Computed values

At the DFT (PBEsol) level, the band of the antisymmetric deformation of CH3 bonded to N (mixed with the antisymmetric deformation of CH3 bonded to Si; 4 modes per cell) at the reacting site after the step SiMe3(NMe2) → SiMe3* + NMe2* on bare α-Al2O3(0001) (1.4 nm² cell) (remark: not checked against measurements; the product may have lower forms) shows an infrared intensity per cell for polarization perpendicular to the surface of 11 km/mol.